DFT results

Calculations on Au3Bi2Cs3 (space group R-3m) with HSE06 with spin-orbit coupling yield a share of Rashba's pattern in the conduction edge's spins in HSE06 of 0.00 %, a valley splitting of the valence edge in HSE06 of 0.000 meV and an excess of the least direct gap over the band gap with spin-orbit coupling in HSE06 of 0.37 eV.